Relaxed structures from a DFT study of interstitial Pd in B4C (Cm)

They can include metastable forms and reference structures, such as a clean host or a free molecule. Learned potentials proposed many of the starting structures, and made any amorphous part.

A periodic cell (B96C24Pd, charge +2), relaxed in r2SCAN with forces of up to 0.47 eV/Å left:
121
Lattice="-4.8622 0 8.8409 -8.7521 -5.594 -0.0004 8.7521 -5.594 0.0004" pbc="T T T"
B 0.88 -9.756 0.512
B -3.497 -6.97 0.509
B 0.886 -7.049 0.516
B 5.169 -6.951 0.517
B -3.585 -4.261 0.511
B 0.893 -4.175 0.517
B 5.258 -4.243 0.511
B 0.898 -1.438 0.515
B -1.984 -9.302 1.325
B -1.984 -7.506 1.323
B -6.347 -6.498 1.333
B 2.37 -6.512 1.332
B -6.384 -4.698 1.326
B 2.404 -4.709 1.335
B -2.074 -3.813 1.256
B -2.071 -1.81 1.27
B -0.559 -10.271 1.416
B -4.933 -7.493 1.421
B 3.756 -7.494 1.413
B -0.558 -6.531 1.422
B -0.6 -4.764 1.375
B -4.996 -3.717 1.414
B 3.821 -3.717 1.425
B -0.59 -0.858 1.384
B 0.95 -9.764 2.263
B -7.714 -7.009 2.299
B -3.418 -6.98 2.254
B 0.951 -7.037 2.267
B 5.25 -6.968 2.261
B -3.502 -4.245 2.259
B 1.042 -4.188 2.309
B 5.336 -4.231 2.255
Pd -0.707 -2.824 2.487
B -2.534 -8.402 2.771
B -6.921 -5.577 2.788
B 1.83 -5.627 2.791
B -4.313 -8.402 2.884
B -8.717 -5.587 2.886
B 0.034 -5.617 2.892
B -4.441 -2.811 2.893
B -2.737 -2.807 2.922
C 1.085 -8.402 3.087
C -3.305 -5.619 3.085
C 5.445 -5.595 3.088
C 1.196 -2.788 3.162
B -4.646 -5.588 3.544
B 4.104 -5.623 3.547
B -0.259 -8.401 3.556
C -1.597 -8.403 4.069
C -5.975 -5.59 4.08
C 2.774 -5.622 4.082
C -1.845 -2.822 4.203
B -6.631 -8.406 4.405
C -4.982 -8.4 4.398
C -9.467 -5.593 4.357
B -2.449 -5.62 4.408
C -0.717 -5.607 4.363
B 6.308 -5.599 4.406
B -6.822 -2.811 4.418
C -5.106 -2.81 4.398
B 0.369 -2.729 4.636
B -1.558 -9.765 4.924
B -1.555 -7.042 4.924
B 2.81 -6.977 4.948
B -5.862 -6.928 4.941
B 2.876 -4.286 4.942
B -5.939 -4.238 4.947
B -1.628 -4.173 4.949
B -1.627 -1.466 4.949
B -8.858 -6.555 5.669
B -0.04 -6.496 5.735
B -8.79 -4.722 5.727
B -0.108 -4.675 5.685
B -2.988 -10.293 5.85
B -4.401 -9.314 5.766
B -7.317 -7.5 5.831
B -4.394 -7.5 5.768
B 1.365 -7.493 5.843
B -7.386 -3.721 5.842
B -4.44 -3.714 5.774
B 1.409 -3.702 5.822
B -4.439 -1.913 5.771
B -2.986 -6.519 5.854
B -3.03 -4.72 5.865
B -3.026 -0.906 5.867
B -5.832 -6.961 6.697
B -1.461 -7.025 6.672
B 2.876 -6.986 6.695
B -10.214 -4.193 6.673
B -5.875 -4.228 6.695
B -1.508 -4.187 6.697
B 2.909 -4.248 6.695
B -1.511 -1.438 6.697
B -4.987 -8.402 7.215
B -9.345 -5.634 7.19
B -0.591 -5.585 7.19
B -4.999 -2.809 7.218
B -6.775 -8.403 7.329
B -11.146 -5.602 7.32
B -2.396 -5.614 7.321
B -6.809 -2.81 7.321
C -1.352 -8.403 7.482
C -5.733 -5.608 7.514
C 3.012 -5.604 7.511
C -1.357 -2.812 7.506
B -2.693 -8.4 7.975
B -7.063 -5.571 8.037
B 1.683 -5.64 8.037
B -2.702 -2.811 7.984
C -4.032 -8.4 8.487
C -8.423 -5.612 8.484
C 0.326 -5.6 8.49
C -4.035 -2.807 8.501
C -7.505 -8.401 8.8
B -0.523 -8.403 8.824
C -11.867 -5.598 8.804
B -4.835 -5.615 8.817
C -3.114 -5.61 8.806
C -7.548 -2.811 8.805
B -0.486 -2.81 8.83
B -4.84 -0.004 8.815

A periodic cell (B96C24Pd, charge +4), relaxed in r2SCAN with forces of up to 0.41 eV/Å left:
121
Lattice="-4.8622 0 8.8409 -8.7521 -5.594 -0.0004 8.7521 -5.594 0.0004" pbc="T T T"
B 0.876 -9.762 0.511
B 0.893 -7.055 0.509
B -3.502 -6.969 0.511
B 5.147 -6.906 0.509
B -3.6 -4.289 0.498
B 0.929 -4.175 0.5
B 5.259 -4.231 0.51
B 0.897 -1.443 0.51
B -1.986 -9.296 1.326
B -1.993 -7.508 1.325
B -6.354 -6.509 1.34
B 2.361 -6.488 1.313
B -6.397 -4.722 1.317
B 2.427 -4.709 1.336
B -2.226 -3.656 1.286
B -2.123 -1.823 1.304
B -0.569 -10.269 1.415
B -4.937 -7.497 1.429
B 3.755 -7.504 1.426
B -0.561 -6.537 1.423
B -0.444 -4.83 1.439
B -5.012 -3.714 1.426
B 3.83 -3.707 1.431
B -0.571 -0.842 1.401
B 0.945 -9.768 2.266
B 0.963 -7.061 2.273
B -7.751 -7.007 2.316
B -3.421 -6.974 2.257
B 5.23 -6.949 2.275
B -3.529 -4.244 2.267
B 1.05 -4.209 2.321
B 5.339 -4.225 2.257
Pd -0.65 -2.925 2.298
B -2.53 -8.398 2.778
B -6.922 -5.586 2.803
B 1.858 -5.636 2.815
B -4.312 -8.398 2.893
B 0.065 -5.658 2.929
B -8.721 -5.582 2.9
B -4.469 -2.797 2.908
B -2.733 -2.783 2.875
C 1.085 -8.412 3.082
C -3.306 -5.606 3.081
C 5.446 -5.585 3.087
C 1.133 -2.791 3.236
B -0.258 -8.415 3.567
B -4.645 -5.603 3.565
B 4.116 -5.599 3.58
C -1.595 -8.404 4.074
C -5.979 -5.595 4.087
C 2.782 -5.619 4.098
C -1.779 -2.821 4.123
B -6.631 -8.402 4.419
C -4.98 -8.397 4.405
C -9.465 -5.594 4.357
B -2.442 -5.618 4.396
C -0.705 -5.619 4.366
B 6.312 -5.596 4.398
B -6.827 -2.813 4.422
C -5.116 -2.809 4.404
B 0.346 -2.793 4.726
B -1.56 -9.766 4.925
B -1.552 -7.043 4.923
B -5.866 -6.928 4.95
B -1.6 -4.168 4.913
B -1.588 -1.459 4.908
B 2.809 -6.977 4.955
B 2.883 -4.28 4.952
B -5.943 -4.24 4.951
B -8.847 -6.563 5.679
B -0.034 -6.49 5.735
B -8.79 -4.726 5.728
B -0.1 -4.654 5.681
B -2.988 -10.303 5.846
B -4.392 -9.313 5.769
B -4.388 -7.497 5.771
B 1.363 -7.489 5.842
B -2.984 -6.508 5.846
B -3.021 -4.699 5.844
B -7.391 -3.723 5.844
B -4.442 -3.713 5.771
B -4.441 -1.916 5.767
B -3.017 -0.929 5.842
B -7.314 -7.501 5.853
B 1.432 -3.699 5.85
B -5.828 -6.963 6.709
B -1.457 -7.015 6.667
B 2.877 -6.984 6.697
B -10.217 -4.201 6.67
B -5.877 -4.226 6.697
B -1.506 -4.172 6.684
B 2.919 -4.248 6.707
B -1.508 -1.448 6.682
B -4.979 -8.402 7.222
B -9.357 -5.642 7.186
B -0.595 -5.569 7.185
B -5 -2.81 7.22
B -6.762 -8.402 7.347
B -11.152 -5.617 7.311
B -2.393 -5.601 7.304
B -6.811 -2.804 7.315
C -1.362 -8.4 7.471
C -5.737 -5.6 7.523
C 3.011 -5.608 7.515
C -1.35 -2.81 7.5
B -2.704 -8.408 7.959
B -7.084 -5.585 7.994
B 1.673 -5.622 8.011
B -2.698 -2.799 7.968
C -4.032 -8.406 8.495
C -8.433 -5.622 8.476
C 0.32 -5.58 8.485
C -4.031 -2.809 8.5
C -7.504 -8.397 8.805
B -0.538 -8.397 8.802
C -11.875 -5.609 8.8
B -4.834 -5.618 8.812
C -3.104 -5.608 8.794
C -7.59 -2.796 8.778
B -0.488 -2.805 8.829
B -4.85 -0.005 8.816

A periodic cell (B96C24Pd), relaxed in r2SCAN with forces of up to 0.17 eV/Å left:
121
Lattice="-4.8622 0 8.8409 -8.7521 -5.594 -0.0004 8.7521 -5.594 0.0004" pbc="T T T"
B 0.856 -9.727 0.509
B 0.861 -7.054 0.509
B 5.253 -6.955 0.513
B -3.423 -6.94 0.478
B -3.496 -4.234 0.514
B 0.813 -4.179 0.49
B 5.332 -4.248 0.477
B 0.814 -1.413 0.491
B -1.953 -9.28 1.33
B -1.954 -7.502 1.328
B -6.297 -6.299 1.305
B 2.457 -4.89 1.305
B -6.396 -4.605 1.347
B -2 -3.698 1.34
B -2.001 -1.897 1.337
B -0.569 -10.259 1.416
B 3.811 -7.497 1.421
B -4.797 -7.221 1.392
B 2.357 -6.585 1.35
B -0.568 -6.521 1.416
B -0.593 -4.704 1.423
B 3.958 -3.966 1.392
B -4.941 -3.69 1.424
B -0.593 -0.887 1.426
Pd 2.334 -2.799 1.497
B 0.918 -9.737 2.265
B -7.889 -6.957 2.314
B 0.919 -7.043 2.265
B 5.319 -6.964 2.264
B -3.366 -6.947 2.272
B -3.431 -4.222 2.265
B 0.862 -4.229 2.314
B 5.389 -4.242 2.272
B -2.522 -8.39 2.781
B 1.793 -5.636 2.786
B -6.959 -5.549 2.785
B -2.575 -2.795 2.785
B -4.304 -8.391 2.868
B -8.752 -5.56 2.906
B -0.001 -5.628 2.905
B -4.356 -2.796 2.889
C 1.061 -8.391 3.101
C -3.268 -5.585 3.106
C 5.484 -5.603 3.108
C 0.997 -2.797 3.201
B -4.634 -5.607 3.523
B 4.118 -5.58 3.523
B -0.27 -8.392 3.591
B -0.338 -2.796 3.63
C -5.976 -5.588 4.047
C 2.776 -5.597 4.047
C -1.605 -8.391 4.09
C -1.674 -2.796 4.097
B -6.809 -8.39 4.449
C -5.057 -8.388 4.369
B 1.949 -8.391 4.403
C -9.456 -5.583 4.396
B -2.421 -5.586 4.429
C -0.703 -5.603 4.396
C -5.074 -2.797 4.373
B -2.422 -0.009 4.43
B -1.561 -9.751 4.946
B -1.558 -7.031 4.944
B 2.825 -6.954 4.919
B -5.924 -6.95 4.921
B -5.926 -4.234 4.92
B 2.829 -4.236 4.919
B -1.566 -4.153 4.959
B -1.564 -1.44 4.959
B -4.413 -9.293 5.739
B -4.412 -7.493 5.738
B -4.424 -3.698 5.744
B -4.422 -1.9 5.742
B -2.997 -10.279 5.845
B 1.374 -7.478 5.83
B -8.801 -6.5 5.764
B -2.996 -6.501 5.844
B -0.05 -6.494 5.754
B -8.803 -4.696 5.752
B -0.048 -4.692 5.764
B -7.379 -3.707 5.832
B -7.365 -7.478 5.855
B -3.002 -4.685 5.857
B 1.387 -3.707 5.857
B -3.003 -0.907 5.86
B -1.483 -9.763 6.688
B -5.844 -6.967 6.668
B -1.483 -7.018 6.686
B 2.892 -6.965 6.664
B -5.862 -4.221 6.665
B -1.485 -4.165 6.705
B 2.908 -4.22 6.666
B -1.484 -1.429 6.705
B -4.971 -8.391 7.178
B -9.359 -5.591 7.203
B -0.607 -5.596 7.204
B -5.006 -2.796 7.162
B -6.745 -8.391 7.308
B -11.16 -5.584 7.318
B -2.408 -5.605 7.318
B -6.788 -2.796 7.3
C -1.351 -8.391 7.513
C -5.71 -5.6 7.489
C 3.044 -5.587 7.489
C -1.34 -2.797 7.526
B -7.055 -5.568 7.941
B 1.699 -5.622 7.941
B -2.697 -8.389 7.976
B -2.657 -2.795 8.154
C -4.094 -2.794 8.428
C -4.041 -8.389 8.473
C -8.38 -5.569 8.468
C 0.374 -5.617 8.467
B -4.873 -11.166 8.823
B -9.162 -8.393 8.816
C -7.446 -8.389 8.789
C -11.898 -5.561 8.799
B -4.871 -5.616 8.822
C -3.144 -5.625 8.8
B -9.23 -2.799 8.829
C -7.502 -2.796 8.805

A periodic cell (B96C24Pd, charge +1, net moment 1 μB), relaxed in r2SCAN with forces of up to 0.30 eV/Å left:
121
Lattice="-4.8622 0 8.8409 -8.7521 -5.594 -0.0004 8.7521 -5.594 0.0004" pbc="T T T"
B 0.859 -9.726 0.509
B 0.862 -7.055 0.508
B 5.256 -6.955 0.515
B -3.422 -6.94 0.468
B -3.495 -4.233 0.514
B 0.829 -4.189 0.487
B 5.332 -4.248 0.468
B 0.832 -1.405 0.487
B -1.956 -9.277 1.327
B -1.956 -7.507 1.325
B -6.329 -6.298 1.307
B 2.411 -4.889 1.306
B -1.996 -3.699 1.337
B -1.995 -1.897 1.335
B -0.568 -10.255 1.415
B 3.818 -7.496 1.428
B -4.799 -7.149 1.377
B 2.364 -6.59 1.359
B -0.568 -6.525 1.415
B -0.589 -4.705 1.417
B -6.39 -4.598 1.356
B 3.956 -4.033 1.377
B -4.935 -3.688 1.43
B -0.586 -0.888 1.42
Pd 2.452 -2.804 1.614
B -3.364 -9.834 2.27
B 0.917 -9.733 2.271
B 0.917 -7.048 2.27
B 5.327 -6.965 2.268
B -7.879 -6.944 2.306
B -3.365 -6.947 2.272
B -3.424 -4.222 2.267
B 0.869 -4.244 2.302
B -2.528 -8.39 2.78
B 1.789 -5.647 2.798
B -6.96 -5.539 2.798
B -2.564 -2.796 2.785
B -4.3 -8.389 2.896
B -8.754 -5.552 2.907
B -0.005 -5.635 2.906
B -4.347 -2.796 2.897
C 1.06 -8.39 3.109
C -3.274 -5.584 3.105
C 5.477 -5.602 3.106
C 1.023 -2.793 3.158
B -4.633 -5.596 3.547
B -0.272 -8.392 3.6
B 4.119 -5.594 3.552
B -0.332 -2.8 3.565
C -1.611 -8.391 4.088
C -5.978 -5.587 4.055
C 2.772 -5.598 4.055
C -1.647 -2.796 4.093
B -6.816 -8.391 4.447
C -5.056 -8.389 4.383
B -11.177 -5.598 4.427
C -9.459 -5.58 4.393
B -2.424 -5.592 4.427
C -0.708 -5.606 4.394
B -6.801 -2.798 4.41
C -5.072 -2.796 4.379
B -1.565 -9.747 4.946
B -1.562 -7.035 4.946
B 2.824 -6.955 4.929
B -5.93 -6.949 4.925
B -5.925 -4.232 4.928
B -1.561 -4.16 4.949
B 2.823 -4.238 4.924
B -1.559 -1.434 4.948
B -4.419 -9.293 5.748
B -4.419 -7.492 5.746
B -4.421 -3.698 5.748
B -4.421 -1.898 5.746
B -3.001 -10.277 5.848
B 1.377 -7.48 5.839
B -8.8 -6.491 5.757
B -3 -6.504 5.848
B -0.05 -6.499 5.755
B -8.803 -4.69 5.753
B -0.048 -4.699 5.756
B -7.375 -3.706 5.841
B -7.376 -7.477 5.851
B -3.002 -4.687 5.851
B 1.377 -3.71 5.853
B -3.002 -0.905 5.855
B -1.485 -9.76 6.689
B -5.854 -6.968 6.67
B -1.484 -7.021 6.688
B 2.896 -6.965 6.674
B -5.856 -4.222 6.673
B -1.483 -4.175 6.692
B 2.9 -4.219 6.67
B -1.48 -1.419 6.691
B -4.982 -8.391 7.186
B -9.36 -5.587 7.202
B -0.608 -5.599 7.203
B -4.998 -2.796 7.177
B -6.762 -8.391 7.306
B -11.16 -5.583 7.316
B -2.408 -5.606 7.316
B -6.782 -2.797 7.312
C -1.348 -8.391 7.517
C -5.712 -5.602 7.489
C 3.043 -5.585 7.491
C -1.34 -2.796 7.508
B -7.059 -5.564 7.937
B 1.696 -5.625 7.937
B -2.697 -8.39 7.97
B -2.692 -2.796 7.984
C -4.04 -8.391 8.473
C -8.383 -5.566 8.465
C 0.372 -5.621 8.465
C -4.061 -2.795 8.462
B -4.875 -11.159 8.821
B -9.222 -8.391 8.828
C -7.461 -8.39 8.796
C -11.905 -5.565 8.793
B -4.877 -5.623 8.819
C -3.156 -5.622 8.79
B -9.229 -2.798 8.831
C -7.501 -2.796 8.808

A periodic cell (B96C24Pd, charge +3, net moment 1 μB), relaxed in r2SCAN with forces of up to 0.40 eV/Å left:
121
Lattice="-4.8622 0 8.8409 -8.7521 -5.594 -0.0004 8.7521 -5.594 0.0004" pbc="T T T"
B 0.881 -9.758 0.511
B -3.5 -6.972 0.511
B 0.886 -7.048 0.511
B 5.162 -6.93 0.514
B -3.588 -4.278 0.507
B 0.903 -4.175 0.509
B 5.255 -4.239 0.511
B 0.9 -1.441 0.51
B -1.989 -9.3 1.327
B -1.99 -7.508 1.325
B -6.348 -6.504 1.337
B 2.365 -6.503 1.322
B -6.388 -4.711 1.321
B 2.409 -4.708 1.336
B -2.123 -3.767 1.272
B -2.109 -1.829 1.28
B -0.565 -10.27 1.415
B -4.935 -7.496 1.425
B 3.756 -7.498 1.422
B -0.565 -6.533 1.419
B -0.558 -4.782 1.393
B -4.997 -3.714 1.424
B 3.82 -3.714 1.428
B -0.573 -0.841 1.39
B 0.949 -9.762 2.266
B -7.723 -7.007 2.311
B -3.421 -6.98 2.257
B 0.951 -7.044 2.266
B 5.244 -6.964 2.27
B -3.507 -4.245 2.266
B 1.034 -4.202 2.314
B 5.334 -4.231 2.257
Pd -0.663 -2.833 2.378
B -2.535 -8.402 2.776
B -6.918 -5.58 2.798
B 1.837 -5.631 2.8
B -4.317 -8.402 2.89
B -8.715 -5.582 2.897
B 0.04 -5.633 2.903
B -4.445 -2.807 2.903
B -2.716 -2.803 2.895
C 1.084 -8.403 3.083
C -3.306 -5.615 3.084
C 5.445 -5.595 3.088
C 1.161 -2.799 3.205
B -0.259 -8.405 3.561
B -4.645 -5.599 3.56
B 4.107 -5.61 3.563
C -1.597 -8.403 4.071
C -5.977 -5.593 4.085
C 2.774 -5.618 4.087
C -1.77 -2.817 4.163
B -6.642 -8.404 4.42
C -4.986 -8.401 4.403
C -9.463 -5.591 4.361
B -2.444 -5.619 4.401
C -0.711 -5.616 4.363
B 6.31 -5.597 4.403
B -6.823 -2.81 4.417
C -5.107 -2.808 4.401
B 0.321 -2.788 4.687
B -1.559 -9.764 4.926
B -1.554 -7.043 4.924
B 2.81 -6.975 4.949
B -5.872 -6.931 4.946
B 2.877 -4.281 4.947
B -5.94 -4.238 4.947
B -1.603 -4.175 4.931
B -1.598 -1.453 4.931
B -8.849 -6.55 5.685
B -0.036 -6.495 5.735
B -8.789 -4.719 5.731
B -0.1 -4.669 5.686
B -2.989 -10.297 5.847
B -4.399 -9.313 5.769
B -7.325 -7.503 5.841
B -4.395 -7.499 5.769
B 1.366 -7.491 5.841
B -2.987 -6.512 5.849
B -7.387 -3.72 5.842
B -4.438 -3.712 5.77
B 1.42 -3.7 5.84
B -4.439 -1.912 5.767
B -3.023 -4.705 5.852
B -3.019 -0.919 5.853
B -5.834 -6.964 6.704
B -1.459 -7.019 6.671
B 2.877 -6.984 6.695
B -10.217 -4.194 6.673
B -5.874 -4.226 6.693
B -1.506 -4.18 6.691
B 2.913 -4.248 6.703
B -1.507 -1.439 6.691
B -4.985 -8.402 7.219
B -9.351 -5.634 7.191
B -0.594 -5.579 7.188
B -4.998 -2.808 7.217
B -6.771 -8.403 7.34
B -11.148 -5.607 7.315
B -2.397 -5.606 7.312
B -6.809 -2.808 7.316
C -1.357 -8.4 7.481
C -5.738 -5.604 7.514
C 3.012 -5.607 7.513
C -1.352 -2.81 7.501
B -2.699 -8.401 7.97
B -7.076 -5.582 8.012
B 1.677 -5.631 8.021
B -2.698 -2.807 7.974
C -4.034 -8.402 8.491
C -8.428 -5.618 8.483
C 0.323 -5.592 8.486
C -4.032 -2.807 8.499
C -7.506 -8.401 8.804
B -0.524 -8.402 8.814
C -11.868 -5.602 8.801
B -4.84 -5.615 8.813
C -3.113 -5.607 8.8
C -7.564 -2.809 8.79
B -0.488 -2.809 8.83
B -4.841 -0.004 8.813

A periodic cell (B96C24Pd, charge -2), relaxed in r2SCAN with forces of up to 0.15 eV/Å left:
121
Lattice="-4.8622 0 8.8409 -8.7521 -5.594 -0.0004 8.7521 -5.594 0.0004" pbc="T T T"
B 4.367 -8.391 0.01
B 0.831 -9.727 0.507
B 0.837 -7.052 0.507
B 5.249 -6.963 0.521
B -3.447 -6.919 0.543
B 5.309 -4.27 0.543
B -3.499 -4.224 0.522
B 0.787 -4.175 0.493
B 0.784 -1.415 0.491
B -1.963 -9.287 1.338
B -1.965 -7.492 1.338
B -6.452 -6.315 1.32
B 2.312 -4.874 1.325
B -6.436 -4.596 1.348
B -2.003 -3.694 1.318
B -2.005 -1.899 1.315
B -0.594 -10.259 1.407
B 3.803 -7.491 1.447
B 2.317 -6.594 1.351
B -0.592 -6.52 1.41
B -0.612 -4.706 1.414
B -4.948 -3.695 1.448
Pd 2.751 -2.793 1.416
B -0.615 -0.882 1.416
B -4.805 -6.801 1.645
B 3.953 -4.373 1.648
B -3.276 -9.883 2.342
B 0.884 -9.738 2.268
B 0.886 -7.041 2.267
B 5.346 -6.951 2.282
B -3.281 -6.901 2.342
B -3.402 -4.236 2.282
B 0.887 -4.22 2.265
B 0.885 -1.369 2.262
B -2.486 -8.392 2.784
B 1.746 -5.645 2.818
B -7.007 -5.541 2.816
B -2.551 -2.796 2.78
B -8.774 -5.568 2.909
B -0.02 -5.619 2.91
B -4.332 -2.797 2.9
B -4.262 -8.392 2.961
C 1.064 -8.389 3.098
B -4.651 -5.825 3.06
C -3.174 -5.552 3.136
C 5.578 -5.635 3.138
B 4.101 -5.366 3.062
C 1.055 -2.795 3.093
B -0.256 -8.391 3.611
B -0.28 -2.798 3.578
C -5.908 -5.609 3.97
C 2.844 -5.58 3.973
C -1.587 -8.392 4.115
C -1.61 -2.796 4.091
B -6.798 -8.389 4.414
C -5.038 -8.39 4.412
C -9.464 -5.588 4.415
C -0.708 -5.599 4.416
B -6.771 -2.799 4.39
C -5.049 -2.796 4.368
B -2.435 -5.567 4.461
B -2.436 -0.032 4.461
B -5.917 -6.931 4.891
B 2.873 -6.918 4.868
B -5.875 -4.271 4.868
B 2.838 -4.256 4.892
B -1.563 -9.758 4.964
B -1.559 -7.024 4.961
B -1.551 -4.154 4.971
B -1.546 -1.441 4.972
B -4.412 -3.7 5.74
B -4.412 -1.899 5.737
B -4.431 -9.298 5.764
B -7.372 -7.476 5.826
B -4.43 -7.488 5.761
B 1.402 -7.474 5.804
B -8.796 -6.493 5.772
B -0.039 -6.497 5.763
B -8.794 -4.694 5.76
B -0.042 -4.699 5.768
B -7.351 -3.714 5.805
B 1.381 -3.711 5.824
B -3.006 -10.286 5.861
B -3.003 -6.497 5.865
B -2.996 -4.677 5.872
B -2.996 -0.917 5.874
B 2.9 -6.962 6.641
B -5.852 -4.228 6.64
B -1.485 -9.767 6.702
B -5.875 -6.965 6.662
B -1.482 -7.016 6.701
B -1.48 -4.168 6.714
B 2.875 -4.223 6.662
B -1.478 -1.426 6.716
B -5.017 -8.391 7.19
B -9.356 -5.589 7.218
B -0.602 -5.597 7.216
B -4.997 -2.797 7.157
B -6.811 -8.394 7.301
B -11.164 -5.589 7.327
B -2.409 -5.599 7.328
B -6.78 -2.797 7.275
C -1.372 -8.392 7.533
C -5.74 -5.596 7.483
C 3.009 -5.593 7.483
C -1.356 -2.798 7.527
B -2.725 -8.391 7.987
B -7.067 -5.584 7.998
B 1.685 -5.602 8.002
B -2.666 -2.793 8.183
C -4.075 -8.389 8.471
C -8.399 -5.56 8.489
C 0.353 -5.625 8.489
C -4.101 -2.794 8.454
C -7.557 -8.39 8.823
C -11.929 -5.552 8.797
B -4.9 -5.615 8.817
C -3.171 -5.629 8.799
B 3.849 -5.573 8.815
C -7.505 -2.795 8.791
B -0.466 -2.804 8.828

A periodic cell (B96C24Pd, charge -1, net moment 1 μB), relaxed in r2SCAN with forces of up to 0.16 eV/Å left:
121
Lattice="-4.8622 0 8.8409 -8.7521 -5.594 -0.0004 8.7521 -5.594 0.0004" pbc="T T T"
B -4.376 -2.797 0.001
B 4.362 -2.801 0.038
B 0.839 -9.723 0.508
B 0.843 -7.056 0.508
B 5.254 -6.96 0.518
B -3.446 -6.931 0.521
B 5.309 -4.257 0.523
B -3.494 -4.227 0.517
B 0.806 -4.179 0.492
B 0.805 -1.411 0.491
B -1.961 -9.279 1.333
B -1.962 -7.501 1.331
B -6.404 -6.286 1.331
B 2.356 -4.904 1.335
B -1.999 -3.694 1.324
B -2 -1.9 1.322
B -0.588 -10.259 1.408
B 3.809 -7.494 1.441
B 2.322 -6.608 1.357
B -0.587 -6.52 1.411
B -0.601 -4.702 1.414
B -6.43 -4.583 1.355
B -4.942 -3.693 1.442
B -0.603 -0.888 1.416
Pd 2.594 -2.799 1.481
B -4.806 -6.94 1.584
B 3.951 -4.243 1.589
B -3.294 -9.877 2.324
B 0.885 -9.734 2.27
B 0.886 -7.046 2.27
B 5.338 -6.956 2.276
B -3.299 -6.904 2.323
B -3.411 -4.231 2.274
B 0.884 -4.224 2.279
B 0.884 -1.366 2.277
B -2.507 -8.391 2.796
B 1.75 -5.649 2.816
B -7.002 -5.536 2.814
B -2.557 -2.796 2.783
B -4.285 -8.391 2.949
B -8.774 -5.566 2.907
B -0.02 -5.622 2.908
B -4.335 -2.797 2.897
C 1.06 -8.39 3.104
B -4.652 -5.831 3.12
C -3.197 -5.558 3.127
C 5.554 -5.628 3.129
B 4.098 -5.36 3.121
C 1.035 -2.795 3.13
B -0.261 -8.392 3.617
B -0.3 -2.797 3.6
C -5.915 -5.613 3.975
C 2.836 -5.576 3.978
C -1.596 -8.391 4.11
C -1.632 -2.795 4.095
B -6.804 -8.39 4.431
C -5.047 -8.39 4.41
C -9.464 -5.587 4.41
C -0.71 -5.599 4.41
B -6.77 -2.798 4.389
C -5.049 -2.796 4.366
B -2.435 -5.572 4.454
B -2.436 -0.026 4.454
B -5.921 -6.935 4.899
B 2.874 -6.921 4.871
B -5.875 -4.267 4.868
B 2.833 -4.252 4.9
B -1.564 -9.757 4.961
B -1.559 -7.025 4.96
B -1.556 -4.154 4.969
B -1.552 -1.44 4.97
B -4.411 -3.7 5.739
B -4.412 -1.899 5.736
B -4.427 -9.297 5.763
B -7.371 -7.475 5.836
B -4.426 -7.488 5.76
B 1.401 -7.473 5.803
B -8.797 -6.494 5.768
B -0.039 -6.496 5.759
B -8.794 -4.694 5.756
B -0.043 -4.697 5.765
B -7.351 -3.715 5.803
B 1.381 -3.711 5.837
B -3.004 -10.285 5.86
B -3.001 -6.498 5.863
B -2.997 -4.678 5.87
B -2.997 -0.915 5.872
B 2.902 -6.962 6.641
B -5.85 -4.227 6.64
B -1.482 -9.766 6.7
B -5.868 -6.964 6.665
B -1.479 -7.016 6.699
B -1.477 -4.168 6.715
B 2.884 -4.223 6.666
B -1.475 -1.425 6.715
B -5.009 -8.39 7.19
B -9.353 -5.59 7.214
B -0.599 -5.596 7.214
B -5.001 -2.797 7.156
B -6.8 -8.392 7.307
B -11.159 -5.587 7.327
B -2.404 -5.602 7.329
B -6.781 -2.798 7.276
C -1.365 -8.391 7.528
C -5.726 -5.595 7.484
C 3.024 -5.594 7.483
C -1.347 -2.797 7.541
B -2.717 -8.39 7.979
B -7.061 -5.573 7.97
B 1.691 -5.615 7.971
B -2.678 -2.795 8.12
C -4.093 -2.794 8.448
C -4.066 -8.389 8.471
C -8.389 -5.569 8.485
C 0.364 -5.617 8.486
C -7.534 -8.391 8.823
B -4.889 -5.616 8.818
C -3.158 -5.633 8.803
B 3.862 -5.571 8.816
C -11.914 -5.55 8.801
C -7.502 -2.795 8.791
